Relaxed structures from a DFT study of W on Hf's site near the interface of amorphous HfO2 on amorphous SiO2

They can include metastable forms and reference structures, such as a clean host or a free molecule. Learned potentials proposed many of the starting structures, and made any amorphous part.

A periodic cell (Hf79O300Si70W, charge -1, net moment 1 μB), relaxed in HSE06:
450
Lattice="11 11 0 -11 11 0 0 0 24.3671" pbc="T T T"
W 3.434 11.024 0.046
O 7.057 14.75 0.035
Hf -2.919 7.39 0.135
O -4.034 14.658 0.08
Hf -7.659 10.817 0.214
Si -3.031 13.379 0.191
Si 8.027 13.45 0.186
Hf -3.082 18.381 0.196
O 0.646 8.945 0.477
O 1.107 14.414 0.51
O 1.246 3.312 0.606
O 0.834 19.819 0.635
Hf -6.658 7.663 0.893
O 7.075 12.343 0.936
O -3.951 12.245 0.957
O -1.667 2.876 1.082
Hf 4.183 7.602 1.061
O -1.731 13.85 1.069
Hf -0.474 15.705 1.149
Hf -0.356 4.686 1.203
O -4.739 8.037 1.22
O 6.091 8.095 1.242
O -9.307 11.354 1.27
O -2.025 8.701 1.44
O 1.961 11.212 1.441
O -2.086 19.714 1.445
Hf -0.12 21.526 1.448
O -2.249 5.881 1.524
Hf -3.691 10.068 1.527
Hf 7.288 10.177 1.472
Hf -0.038 10.559 1.492
O -2.351 16.844 1.49
O 4.153 12.195 1.611
O -7.54 9.335 1.85
O -6.972 11.914 1.869
O -1.937 11.144 1.999
O 9.028 11.184 1.976
Hf 2.331 13.293 1.969
Hf -8.698 13.16 2.097
O 0.619 16.952 2.259
O 0.666 5.879 2.384
O 3.062 8.801 2.437
O 3.394 6.446 2.523
O 3.438 17.767 2.45
O -6.816 14.34 2.575
O 4.194 14.489 2.559
Hf -5.313 12.926 2.731
Hf 5.692 13.052 2.724
O 5.78 10.894 2.751
O 0.199 12.409 2.763
O 0.144 1.348 2.905
Hf 3.648 10.627 2.942
O -5.152 10.782 2.946
O 0.214 9.097 2.993
O -3.612 14.019 2.985
O 7.387 14.1 2.962
O 0.153 20.189 3.011
Hf -1.758 1.935 3.111
Hf -1.74 12.904 3.079
Hf -3.075 5.035 3.239
O -1.183 15.171 3.201
Hf -3.107 15.972 3.239
Hf 1.592 18.678 3.189
O -1.181 4.147 3.254
O 1.5 14.55 3.327
Hf 1.681 7.616 3.421
Hf -1.62 8.267 3.414
O -3.415 9.161 3.375
O 7.496 9.311 3.362
Hf -1.726 19.381 3.442
O 1.508 3.433 3.452
Hf -7.27 10.465 3.501
O -5.008 16.54 3.622
O -4.997 5.562 3.651
Hf 4.019 16.194 3.702
Hf 4.046 5.035 3.758
O 2.668 12.206 3.781
O -8.442 12.021 3.915
O 8.123 11.691 4.324
Hf 0.396 16.041 4.299
O -2.697 17.752 4.305
Hf 0.393 4.948 4.401
O -2.676 6.693 4.401
O -0.152 7.024 4.447
O -8.254 8.792 4.434
O -2.805 11.616 4.356
O -0.111 18.145 4.383
O 2.189 17.04 4.563
O 2.202 5.898 4.702
O 5.43 12.567 4.667
O -5.612 12.665 4.666
O 4.391 9.991 4.761
Hf 6.419 10.291 4.769
Hf -4.335 10.126 4.875
Hf 1.199 13.028 4.909
Hf 1.131 1.943 5.023
O 2.131 8.618 5.122
O -0.962 13.362 5.086
O -0.988 2.334 5.155
O -6.331 10.18 5.229
O -1.565 9.082 5.309
O 3.902 14.888 5.289
O -1.664 20.124 5.345
O 6.113 8.305 5.436
O 0.313 11.216 5.44
O -7.084 14.858 5.418
O -3.34 15.485 5.402
O -3.356 4.428 5.467
O -4.864 8.192 5.471
O 4.51 6.323 5.568
O 4.479 17.299 5.569
Hf -4.428 17.38 5.622
Hf -4.45 6.239 5.718
O -10.726 11.159 5.7
O 1.284 14.92 5.761
O 1.29 3.816 5.885
Hf -1.718 11.34 6.027
Hf 9.156 11.273 6.018
O -0.82 16.318 5.988
O -0.815 5.25 6.103
Hf -6.893 8.373 6.138
Hf 4.061 8.396 6.107
Hf -1.192 7.259 6.244
Hf -1.153 18.316 6.215
Hf 4.419 13.204 6.337
Hf -6.519 13.163 6.388
Hf -1.911 14.624 6.504
Hf -1.93 3.576 6.585
Hf 2.772 5.127 6.645
Hf 1.017 9.799 6.64
O 7.236 10.66 6.597
O -8.551 12.59 6.641
O 2.419 12.675 6.563
Hf 2.757 16.118 6.604
O -3.623 10.628 6.692
O -2.96 6.782 7.097
O -2.552 12.817 7.113
O 8.38 12.781 7.129
O -2.952 17.816 7.051
O 0.469 19.051 7.122
O 0.432 7.916 7.237
O 2.871 9.691 7.301
Hf 0.809 21.091 7.261
O -8.238 9.682 7.383
O 4.882 11.509 7.436
O 3.192 6.974 7.513
O 3.174 18.001 7.453
O -1.056 10.191 7.593
O -6.062 11.521 7.554
O -5.03 13.841 7.618
O 5.912 13.847 7.588
O 9.784 10.333 7.761
O -5.915 8.726 7.896
O 5.086 8.713 7.863
O 3.435 14.675 7.912
O 3.461 3.63 7.986
O 0.049 14.021 7.962
O 1.243 16.543 7.992
O 0.007 3.005 8.057
O 1.299 5.444 8.097
O -5.163 5.751 8.073
O -5.178 16.727 8.133
Hf -4.153 11.932 8.223
Hf 6.757 11.955 8.177
O 1.058 11.14 8.258
O -2.15 15.265 8.395
Hf 1.845 2.232 8.515
O -2.212 4.191 8.51
Hf 1.697 12.989 8.554
O -10.116 11.458 8.725
Hf 1.692 7.369 8.849
Hf 1.695 18.435 8.776
Hf 4.02 10.31 8.911
Hf -3.2 16.997 8.929
Hf -3.213 5.988 8.968
Hf -6.947 10.321 8.958
Hf 5.092 14.983 9.216
Hf -0.14 15.617 9.169
Hf -0.173 4.591 9.262
O -1.222 6.439 9.308
Hf 4.903 7.337 9.291
Hf -6.073 7.358 9.343
Hf -5.843 14.968 9.254
O -1.206 17.472 9.264
O 6.097 10.428 9.539
Hf -0.648 10.629 9.47
O -7.66 12.242 9.518
O 3.36 12.237 9.477
O -4.861 10.41 9.58
O -2.504 12.05 9.613
O 8.419 12.105 9.616
O 0.43 19.945 9.558
O -7.783 8.469 9.683
O 3.2 8.491 9.654
O 0.479 8.873 9.722
Hf 10.077 10.815 9.733
O -4.043 7.565 9.821
O 6.941 7.566 9.787
O 3.833 16.766 9.921
O 3.784 5.781 9.963
O 5.967 13.176 10.031
O -5.007 13.154 10.067
O -4.14 4.597 10.192
O 1.44 14.616 10.236
O -4.052 15.555 10.169
O 1.401 3.506 10.314
O 0.304 12.148 10.382
O 1.065 6.231 10.541
Hf 7.985 13.894 10.539
O 1.106 17.305 10.479
O -1.87 9.273 10.591
O 9.062 9.252 10.619
Hf -2.991 13.811 10.555
O -1.137 14.635 10.821
O -1.152 3.679 10.911
Hf -0.604 7.623 10.941
Hf 7.05 9.33 10.941
Hf -0.577 18.672 10.869
Hf -3.864 9.345 10.955
O -6.978 14.612 11.017
O 4.012 14.615 11.001
O -0.208 0.896 11.175
O -5.833 8.33 11.298
O 5.144 8.312 11.265
O -7.076 10.567 11.266
O 3.916 10.564 11.256
Hf 2.61 5.037 11.45
Hf -6.783 12.645 11.4
Hf 4.257 12.641 11.358
Hf 2.617 16.059 11.402
Hf 0.343 13.585 11.732
Hf 0.279 2.599 11.919
O -1.98 17.629 11.919
O -2.035 6.611 11.966
O 7.331 10.856 12.125
Si -6.784 9.291 12.207
Si 4.199 9.276 12.18
O -3.647 10.832 12.192
O 2.416 12.863 12.285
O -8.612 12.867 12.371
O -3.08 13.35 12.424
O 7.878 13.4 12.401
O 0.347 7.881 12.619
O 0.359 18.967 12.555
O 5.464 12.543 12.904
O -5.529 12.551 12.906
O 0.996 15.256 12.922
O 0.988 4.344 13.011
O 3.495 5.878 13.01
O -3.718 8.209 12.999
O 7.281 8.197 12.964
O 2.952 8.636 12.987
O -8.039 8.689 13.03
Si 7.028 12.159 13.014
O 3.454 16.875 13.015
Si -3.975 12.145 13.053
Si -2.577 18.062 13.325
Si -2.608 7.052 13.38
O -5.786 9.744 13.435
O 5.22 9.713 13.397
O 0.266 12.705 13.53
Si 1.824 12.364 13.734
O 0.339 1.909 13.809
O 2.027 10.808 13.921
Si -9.145 12.405 13.864
O -9.059 10.829 14.013
Si -4.834 8.661 14.142
Si 6.187 8.658 14.13
Si 0.078 18.617 14.089
O -3.305 5.869 14.221
Si 0.055 7.609 14.166
O -1.38 15.15 14.237
O -3.273 16.884 14.177
Si 2.332 9.309 14.338
O -1.52 18.808 14.31
O -1.372 4.169 14.39
Si 4.336 6.043 14.364
O -5.649 7.301 14.366
O 5.381 7.301 14.415
O -1.546 7.802 14.357
Si -8.676 9.335 14.387
Si 0.214 15.548 14.352
Si 4.314 17.038 14.361
Si 0.231 4.57 14.466
O 7.521 11.881 14.531
O 0.436 17.124 14.546
O -3.54 11.888 14.591
O -5.912 15.623 14.605
O 5.059 15.613 14.606
O 0.415 6.149 14.71
O -8.177 13.098 14.934
O 2.656 13.155 14.852
O 0.996 8.652 14.951
O 1.014 19.596 14.954
Si -2.584 15.777 15.14
Si -2.63 4.786 15.224
O -3.969 9.355 15.319
O 7.081 9.37 15.279
O 3.421 9.294 15.527
O -7.61 9.339 15.602
O 3.472 6.296 15.73
Si 7.724 10.831 15.713
O 0.657 14.859 15.745
O 0.74 3.897 15.844
Si -3.397 10.831 15.777
O -3.763 14.84 15.765
O 7.188 14.809 15.792
O 3.513 17.318 15.762
Si -5.377 14.944 15.975
Si 5.562 14.886 15.966
O 4.855 13.44 16.209
O 9.265 10.879 16.252
Si 3.3 12.999 16.323
O -6.023 13.493 16.288
O -1.886 10.873 16.38
Si -7.553 13.003 16.414
O -1.831 16.455 16.398
O -1.968 5.551 16.484
O 0.362 1.438 16.833
O 2.998 11.511 16.84
O 0.2 12.461 16.833
Si 3.355 9.961 16.991
O -4.331 11.268 17.016
O 6.89 11.291 17.005
O -7.768 11.531 17.01
Si 0.941 2.948 17.124
Si -7.641 9.942 17.095
Si 0.817 13.963 17.073
Si 4.175 6.222 17.192
O 5.021 15.768 17.233
O -5.915 15.869 17.213
Si 4.288 17.224 17.19
O 2.418 13.918 17.33
O 2.54 2.931 17.383
O -5.466 7.246 17.355
Si 10.07 11.655 17.436
O 5.233 7.411 17.487
Si -1.054 11.684 17.514
O 4.771 9.945 17.673
O -6.264 9.679 17.839
O 2.387 9.085 17.933
O -8.705 9.14 18.009
Si -2.102 16.763 17.951
Si -2.017 5.739 18.076
Si 6.186 10.43 18.149
O -3.432 17.602 18.084
O -1.797 1.801 18.217
Si -4.872 10.347 18.204
O 3.042 6.474 18.322
O -1.925 12.845 18.269
O 0.083 14.513 18.42
O 3.239 17.618 18.352
O 0.216 3.443 18.491
O -3.257 6.592 18.541
O -3.926 9.07 18.502
O 6.984 9.076 18.543
O -0.873 17.605 18.538
O -0.705 6.51 18.596
Si -4.495 7.556 18.608
Si 6.418 7.562 18.576
O 10.488 10.613 18.606
O -0.599 10.677 18.701
O -2.233 4.309 18.772
O -2.349 15.395 18.764
Si 2.619 7.898 19.013
Si -1.26 3.079 19.067
Si -1.376 14.157 19.059
Si 2.594 18.937 19.065
O 6.019 11.364 19.428
O -5.04 11.244 19.513
O 1.227 18.491 19.724
O 1.258 7.697 19.788
Si -0.263 7.267 19.949
Si -0.334 18.253 19.903
O -5.186 7.26 20.034
O 5.958 7.134 20.073
O 3.711 8.387 20.116
Si 9.962 10.263 20.101
Si -1.105 10.237 20.182
O -1.053 19.662 20.245
O -7.45 8.484 20.267
O -1.098 8.628 20.251
O 8.474 10.825 20.326
O -2.6 10.767 20.463
Si 7.068 11.541 20.62
O -1.295 2.856 20.682
Si -4 11.522 20.697
O -1.382 13.941 20.677
O -3.821 13.11 20.787
O 7.23 13.118 20.818
Si 4.739 7.56 21.056
Si -6.327 7.659 21.096
O -0.588 17.235 21.134
O -0.386 6.251 21.203
O 10.914 10.961 21.21
O -0.152 10.917 21.308
Si -2.613 2.883 21.632
O 3.933 6.287 21.635
Si -2.695 13.889 21.637
O 3.929 17.357 21.686
O 6.409 10.899 21.92
O -3.172 4.356 21.968
O -3.282 15.338 22.022
O -4.677 11.009 22.056
O 5.345 8.507 22.237
O -5.6 8.549 22.253
O 1.021 13.025 22.466
O 0.986 1.927 22.637
O 5.211 15.296 22.63
O 1.167 7.651 22.707
Si -10.574 11.392 22.675
Si 0.487 11.487 22.669
O -5.882 15.255 22.722
O 2.579 15.251 22.743
Si -0.44 17.68 22.689
O 0.903 18.646 22.657
O 2.545 4.177 22.78
Si -0.202 6.712 22.751
Si 3.817 5.217 22.863
O 1.816 10.45 22.945
Si 3.898 16.227 22.852
Si 6.1 9.744 22.959
Si -4.851 9.758 23.029
O -9.269 10.351 22.983
O -2.492 13.074 23.04
Si -4.291 4.681 23.107
O 8.584 13.107 23.053
O -1.492 7.537 23.186
Si -4.386 15.626 23.184
O -1.718 18.491 23.172
Si 1.982 2.856 23.536
O -4.177 6.209 23.512
Si 1.875 13.987 23.462
Si 1.628 8.887 23.624
O -4.304 17.146 23.621
Si 1.563 19.757 23.588
O -0.289 16.432 23.704
O -0.104 5.475 23.796
O -7.836 8.65 23.837
O -3.477 9.364 23.784
O 7.417 9.356 23.815
O 10.459 11.077 23.895
O -0.348 11.363 24.011
O 3.19 8.855 24.11
O 5.243 10.466 24.14
O -7.863 12.857 24.087
O 3.817 6.068 24.224
O 2.951 13.011 24.182
O -5.726 10.269 24.302
O 3.973 16.977 24.266

A periodic cell (Hf79O300Si70W, charge -2, net moment 2 μB), relaxed in HSE06:
450
Lattice="11 11 0 -11 11 0 0 0 24.3671" pbc="T T T"
O -3.979 14.713 0.025
O 7.092 14.752 0.015
Hf -2.931 7.401 0.116
Hf -7.659 10.837 0.223
Si -3.011 13.411 0.164
Si 8.048 13.438 0.162
Hf -3.211 18.418 0.195
O 0.675 8.962 0.439
O 1.191 14.362 0.45
O 1.241 3.336 0.631
O 0.848 19.842 0.673
Hf -6.667 7.666 0.875
O -3.923 12.282 0.949
O 7.068 12.321 0.857
O -1.696 13.862 1.035
O -1.661 2.867 1.086
Hf 4.223 7.634 1.147
Hf -0.44 15.704 1.107
Hf -0.363 4.698 1.208
O -4.753 8.046 1.191
O 4.855 9.828 1.224
O -9.307 11.367 1.302
O 6.129 7.45 1.429
O -2.046 8.68 1.437
O -2.187 19.797 1.419
O -2.262 5.872 1.495
Hf -3.652 10.099 1.514
Hf 7.198 10.275 1.538
Hf 0.068 10.571 1.489
O 2.078 11.143 1.499
O -2.313 16.863 1.455
Hf -0.142 21.568 1.468
O 4.247 12.182 1.567
O -7.516 9.36 1.832
O -6.966 11.936 1.876
Hf 2.376 13.227 1.907
O -1.877 11.146 1.966
O 9.011 11.228 2.019
Hf -8.69 13.181 2.107
O 0.654 16.942 2.232
O 0.634 5.888 2.416
O 3.417 17.793 2.438
O 3.009 8.816 2.549
O 4.139 14.527 2.515
O 3.352 6.46 2.569
O -6.816 14.35 2.581
Hf -5.296 12.95 2.733
O 0.255 12.412 2.757
Hf 5.659 13.153 2.804
O 0.147 1.368 2.932
O -5.135 10.815 2.93
O 7.406 14.095 2.939
O 0.202 9.089 2.987
Hf 3.773 10.585 2.97
O 5.903 11.124 3.007
Hf -1.718 12.917 3.044
O -3.59 14.043 2.956
O 0.095 20.209 3.005
Hf -1.757 1.944 3.145
Hf -3.083 5.043 3.196
O -1.191 15.19 3.17
Hf -3.113 16.022 3.171
Hf 1.549 18.707 3.157
O -1.198 4.159 3.263
O 1.515 14.533 3.281
Hf -1.627 8.279 3.407
O -3.415 9.188 3.356
O 7.402 9.277 3.367
Hf -1.791 19.395 3.399
O 1.515 3.454 3.474
Hf 1.67 7.632 3.48
Hf -7.272 10.483 3.485
O -5.02 5.54 3.614
Hf 3.983 16.215 3.678
O -5.019 16.468 3.71
Hf 4.025 5.039 3.767
O 2.785 12.235 3.761
O -8.429 12.045 3.931
O -2.787 11.635 4.323
Hf 0.403 16.025 4.254
O -2.721 17.751 4.289
O -0.142 18.145 4.321
Hf 0.373 4.957 4.422
O -2.711 6.699 4.358
O -8.277 8.813 4.404
O 8.17 11.672 4.391
O -0.182 7.04 4.48
O 2.17 17.058 4.565
O 2.17 5.91 4.745
O -5.585 12.685 4.673
O 4.439 10.033 4.829
O 5.484 12.807 4.764
Hf 1.246 13.021 4.835
Hf -4.328 10.157 4.854
Hf 6.482 10.254 4.862
Hf 1.137 1.962 5.036
O -0.939 13.362 5.05
O -0.98 2.366 5.185
O 2.133 8.637 5.193
O -6.33 10.194 5.206
O -1.606 9.094 5.307
O 3.887 14.948 5.3
O -1.707 20.133 5.316
O 0.348 11.224 5.431
O -7.103 14.865 5.432
O -3.318 15.484 5.423
O -3.381 4.441 5.453
O -4.856 8.225 5.45
O 6.11 8.276 5.491
O 4.482 17.347 5.543
O 4.477 6.336 5.587
Hf -4.449 17.33 5.644
Hf -4.449 6.272 5.66
O -10.718 11.171 5.725
O 1.286 14.9 5.733
O 1.28 3.825 5.909
Hf -1.699 11.361 5.999
O -0.791 16.33 5.954
O -0.834 5.271 6.126
Hf -6.894 8.397 6.122
Hf 4.054 8.408 6.147
Hf 9.183 11.3 6.069
Hf -1.157 18.323 6.164
Hf -1.191 7.295 6.266
Hf -6.519 13.173 6.382
Hf 4.46 13.28 6.377
O 2.457 12.678 6.524
Hf -1.877 14.636 6.479
Hf -1.967 3.606 6.579
Hf 2.733 16.153 6.574
Hf 2.767 5.144 6.658
Hf 1.015 9.863 6.712
O -3.612 10.65 6.673
O 7.271 10.662 6.684
O -8.546 12.602 6.65
O -2.925 17.811 7.041
O -2.983 6.785 7.083
O -2.54 12.832 7.086
O 0.456 19.046 7.115
O 0.432 7.948 7.25
O 8.387 12.806 7.163
Hf 0.82 21.084 7.272
O -8.224 9.705 7.358
O 2.863 9.723 7.373
O 3.142 18.021 7.426
O -6.061 11.523 7.539
O 4.896 11.56 7.483
O 3.213 6.988 7.556
O -1.018 10.225 7.569
O -5.034 13.846 7.618
O 5.941 13.899 7.653
O 9.801 10.319 7.788
O -5.919 8.717 7.886
O 5.085 8.752 7.895
O 3.428 14.688 7.914
O 3.458 3.643 8.002
O 0.062 14.016 7.983
O 1.24 16.526 8.002
O 0.018 3.004 8.088
O 1.292 5.474 8.104
O -5.191 5.758 8.12
O -5.166 16.743 8.108
Hf -4.148 11.944 8.195
Hf 6.77 11.979 8.223
O 1.038 11.254 8.342
Hf 1.795 13.085 8.441
O -2.13 15.275 8.38
Hf 1.853 2.236 8.521
O -2.209 4.211 8.511
O -10.098 11.449 8.738
Hf 1.682 18.416 8.782
Hf 1.693 7.398 8.86
Hf -6.944 10.327 8.946
Hf -3.187 17.005 8.913
Hf -3.223 5.996 8.96
Hf 4.034 10.337 8.954
Hf -0.145 15.604 9.196
Hf -0.175 4.602 9.259
O -1.229 6.456 9.302
Hf -6.086 7.358 9.345
Hf 4.911 7.351 9.3
Hf -5.84 14.976 9.257
Hf 5.096 15.01 9.256
O -1.207 17.463 9.305
Hf -0.684 10.644 9.503
O -7.648 12.244 9.521
O 3.354 12.27 9.505
O -4.867 10.415 9.565
O 6.116 10.445 9.576
O -2.525 12.053 9.583
O 0.433 19.929 9.572
O -7.797 8.478 9.664
O 3.208 8.498 9.692
O 0.47 8.891 9.72
O 8.435 12.117 9.656
O -4.056 7.567 9.823
O 6.951 7.571 9.793
Hf 10.094 10.815 9.752
O 3.801 16.777 9.934
O 3.818 5.778 9.971
O -5.01 13.163 10.073
O 5.97 13.189 10.081
O -4.13 4.608 10.216
O 1.43 14.568 10.25
O -4.04 15.557 10.151
O 1.408 3.525 10.321
O 1.073 6.252 10.543
Hf -2.987 13.809 10.547
O 1.098 17.286 10.492
O -1.897 9.256 10.572
Hf 7.981 13.898 10.586
O 9.077 9.259 10.65
O 0.104 11.982 10.699
O -1.141 14.637 10.832
O -1.151 3.686 10.921
Hf -0.605 7.632 10.936
Hf -3.884 9.347 10.946
Hf -0.577 18.665 10.893
Hf 7.064 9.333 10.966
O -6.976 14.613 11.022
O 4.011 14.636 11.037
O -0.18 0.901 11.186
O -5.847 8.33 11.298
O 5.157 8.321 11.281
O -7.075 10.57 11.271
O 3.928 10.578 11.267
Hf 2.618 5.047 11.442
Hf -6.772 12.647 11.4
Hf 4.244 12.659 11.386
Hf 2.591 16.051 11.434
Hf 0.324 13.567 11.774
Hf 0.292 2.614 11.918
O -2.026 6.606 11.963
O -1.982 17.638 11.95
Si -6.788 9.295 12.212
Si 4.202 9.284 12.188
O -3.65 10.834 12.18
O 7.339 10.853 12.168
O 2.404 12.871 12.313
O -8.603 12.868 12.376
O -3.079 13.354 12.418
O 7.875 13.396 12.446
O 0.339 7.897 12.618
O 0.371 18.939 12.578
O -5.523 12.55 12.913
O 5.456 12.542 12.929
O 1.006 15.292 12.93
O 0.999 4.358 13.008
O 3.508 5.887 12.997
O -3.721 8.203 12.988
O 7.283 8.205 12.995
O -8.042 8.694 13.036
O 2.942 8.663 12.986
Si -3.968 12.145 13.046
O 3.455 16.877 13.031
Si 7.018 12.154 13.055
Si -2.605 7.05 13.371
O -5.782 9.74 13.436
O 5.218 9.716 13.412
Si -2.575 18.072 13.357
O 0.288 12.799 13.633
O 0.345 1.932 13.811
Si 1.831 12.393 13.778
O 1.993 10.828 13.95
Si -9.149 12.4 13.861
O -9.103 10.821 13.997
Si -4.828 8.657 14.138
Si 0.081 18.607 14.115
O -3.305 5.864 14.205
Si 0.054 7.618 14.164
Si 6.181 8.664 14.153
O -3.264 16.892 14.21
Si 2.325 9.328 14.343
O -1.374 15.148 14.251
O -1.514 18.82 14.335
O -1.362 4.178 14.398
Si 4.341 6.039 14.356
O -5.644 7.299 14.373
O 5.379 7.301 14.424
O -1.549 7.802 14.353
Si -8.688 9.34 14.387
Si 0.223 15.542 14.367
Si 4.319 17.035 14.373
Si 0.241 4.579 14.462
O -3.514 11.882 14.579
O 7.479 11.882 14.586
O -5.905 15.618 14.594
O 5.062 15.608 14.622
O 0.427 17.118 14.59
O 0.416 6.159 14.706
O -8.17 13.059 14.942
O 2.719 13.157 14.87
O 0.996 8.655 14.955
O 1.019 19.588 14.973
Si -2.626 4.796 15.221
Si -2.574 15.773 15.159
O -3.952 9.35 15.307
O 7.061 9.373 15.313
O 3.43 9.311 15.517
O -7.618 9.366 15.597
O 3.457 6.278 15.707
O -3.799 3.814 15.795
O 0.761 3.906 15.835
Si -3.375 10.825 15.765
Si 7.71 10.828 15.763
O -3.761 14.837 15.771
O 0.683 14.852 15.755
O 3.523 17.318 15.776
Si -5.378 14.937 15.967
Si 5.577 14.883 15.981
O 4.891 13.431 16.242
O 9.269 10.874 16.256
O -6.015 13.479 16.274
O -1.865 10.862 16.371
Si -7.544 12.989 16.421
Si 3.335 12.994 16.35
O -1.813 16.431 16.422
O -1.985 5.585 16.476
O 0.373 1.442 16.813
O 0.231 12.447 16.838
O 3.02 11.509 16.863
Si 3.368 9.953 16.994
O -4.317 11.264 16.997
O -7.755 11.529 17.048
Si 0.953 2.951 17.111
Si -7.638 9.936 17.101
O 6.917 11.263 17.092
Si 0.842 13.952 17.079
Si 4.146 6.2 17.176
O 5.03 15.762 17.246
O -5.941 15.85 17.2
Si 4.302 17.218 17.202
O 2.442 13.914 17.345
O 2.55 2.931 17.375
O -5.444 7.23 17.353
Si 10.084 11.658 17.429
O 5.198 7.391 17.477
Si -1.031 11.671 17.508
O 4.78 9.932 17.682
O -6.247 9.653 17.812
O 2.374 9.067 17.895
O -8.697 9.128 18.015
Si -2.118 16.748 17.968
Si -2.022 5.738 18.072
O -3.484 17.536 18.053
O -1.787 1.808 18.191
Si -4.86 10.332 18.176
Si 6.188 10.384 18.214
O -1.908 12.838 18.242
O 2.992 6.442 18.282
O 0.102 14.503 18.42
O 3.259 17.614 18.366
O 0.224 3.449 18.472
O -3.901 9.063 18.467
O -0.703 6.494 18.588
O -3.254 6.58 18.579
Si 6.384 7.508 18.575
Si -4.482 7.557 18.61
O 6.976 9.013 18.56
O 10.521 10.643 18.614
O -0.926 17.632 18.564
O -2.237 4.298 18.739
O -0.584 10.67 18.702
O -2.332 15.378 18.784
Si -1.252 3.08 19.046
Si 2.597 7.875 18.975
Si -1.356 14.137 19.052
Si 2.589 18.923 19.076
O -5.04 11.218 19.489
O 5.996 11.267 19.529
O 1.219 18.451 19.707
O 1.245 7.693 19.768
Si -0.269 7.252 19.944
Si -0.349 18.271 19.92
O -5.186 7.302 20.034
O 3.7 8.361 20.048
O 5.915 7.061 20.055
Si 9.979 10.298 20.108
O -1.108 8.61 20.237
Si -1.095 10.219 20.181
O -7.469 8.48 20.284
O 8.484 10.836 20.303
O -1.014 19.701 20.252
O -2.597 10.739 20.443
O -1.274 2.865 20.657
Si -3.995 11.494 20.669
Si 7.079 11.524 20.685
O -3.802 13.076 20.744
O -1.353 13.888 20.662
O 7.254 13.117 20.787
Si 4.716 7.569 21.036
Si -6.331 7.665 21.105
O -0.393 6.238 21.199
O 10.917 11.005 21.225
O -0.633 17.288 21.168
O -0.154 10.883 21.32
Si -2.596 2.887 21.605
Si -2.68 13.849 21.604
O 3.904 6.312 21.651
O 3.946 17.343 21.673
O -3.152 4.362 21.937
O -3.279 15.296 21.935
O -4.682 10.996 22.025
O 5.309 8.594 22.119
O 6.535 10.96 22.059
O -5.61 8.546 22.272
O 1.063 13.012 22.378
Si 0.555 11.477 22.643
O 5.244 15.288 22.613
Si 0.423 0.429 22.694
O 0.988 1.962 22.66
Si -0.206 6.718 22.744
O 1.155 7.659 22.672
O 2.642 15.199 22.716
O -5.883 15.281 22.726
Si -0.49 17.765 22.718
O 0.877 18.705 22.662
O 2.553 4.213 22.818
Si 3.927 16.208 22.838
Si 3.828 5.263 22.897
O 1.88 10.437 22.878
Si -4.858 9.77 23.026
Si 5.69 9.945 22.993
O -9.275 10.386 23.012
O -2.486 13.055 23.018
O 8.628 13.128 23.029
Si -4.261 4.678 23.086
Si -4.359 15.649 23.099
O -1.499 7.544 23.17
O -1.73 18.605 23.228
Si 1.957 13.905 23.404
O -4.223 17.19 23.398
O -4.168 6.208 23.487
Si 1.984 2.893 23.56
Si 1.65 8.895 23.575
Si 1.552 19.788 23.609
O -0.294 16.491 23.701
O -0.103 5.492 23.803
O -7.845 8.664 23.832
O -3.479 9.385 23.778
O 10.454 11.105 23.912
O 3.207 8.839 24.05
O 6.911 9.383 24.035
O -0.235 11.402 24.018
O 3.006 12.848 24.05
O -7.872 12.887 24.121
O 3.985 16.972 24.248
O 3.833 6.113 24.252
O -5.731 10.315 24.28
W 3.692 10.884 24.35
